DFT results

compound  symmetry  case  functional  result
trigonal Pt5S3Se5Te2  P3m1  at 2 GPa  BEEF-vdW  density of states within about 0.4 eV of the Fermi level 0.302 states/eV per atom
monoclinic Ba3Mg2ZnCu6  C2/m  -  DFT-PBEsol  density of states within about 0.4 eV of the Fermi level 0.513 states/eV per atom; highest zone-centre vibration of the computed cell 289.1 cm⁻¹; energy of mixing from BaMgCu2 and BaZnCu2 in the R-3m structure 4.037 meV/atom
orthorhombic Zr2Pd4HgAu  Cmmm  -  r2SCAN+D3(BJ)  density of states within about 0.4 eV of the Fermi level 0.409 states/eV per atom
tetragonal TiNb2Ni2Ru  I4/mmm  -  r2SCAN+rVV10  density of states within about 0.4 eV of the Fermi level 0.782 states/eV per atom
Re3S3Se2Te  Cm  -  DFT (LDA)  density of states within about 0.4 eV of the Fermi level 0.418 states/eV per atom
orthorhombic BaMgGa3  F222  -  DFT-HSE06  density of states within about 0.4 eV of the Fermi level 0.301 states/eV per atom
monoclinic Fe2As2O7  C2/m  -  DFT-PBEsol  density of states within about 0.4 eV of the Fermi level 0.488 states/eV per atom; spin polarisation near the Fermi level -96.53 %; largest spin moment on one atom 3.529 μB
tetragonal HfVO4  I4_1md  -  PBEsol+SOC  density of states within about 0.4 eV of the Fermi level 0.370 states/eV per atom; largest spin moment on one atom 0.986 μB; largest orbital moment on one atom, in size 0.024 μB